Computed values

Formula, Space group, Functional, Remark, Formation energy per atom [eV/atom]
MgIrRhAl, F-43m, r2SCAN, -, -0.83
La2PdCuGe2, P-6m2, LDA, -, -0.80
WTaMo4, Cmmm, HSE06, -, -0.11
Mg2TiSnO6, R3, r²SCAN+D3(BJ), -, -2.80
LuY3Ag2, P4/mmm, PBEsol, -, -0.21
ordered Ba0.5Sr0.5PbO3, Imm2, TPSS, doubtful: it includes the strain energy of another functional's geometry, -1.79
TiCoAg, I4mm, PBEsol, -, -0.11
Hf2ZrS2Te2Se2, C2/m, r²SCAN+D3(BJ), -, -1.48
CdCN2, R-3m, PET-OMat-S (machine-learned potential), -, 0.00
Y4PdZn2Al, R-3m, r2SCAN, -, -0.55
Be2Zn5S4Se3, R3m, SOGGA, doubtful: it includes the strain energy of another functional's geometry, -0.72
Sc2Y3AlN6, Cmmm, PET-OMAD-S (machine-learned potential), -, -1.70
W2Nb2CN, P3m1, HSE06, -, -0.35
YAgGa2Al, I-4m2, TM, -, -0.50
Ba2SrRuO6, R-3, HSE06, not the ground state, -2.11
Mo3AsP2, R32, r2SCAN, -, -0.54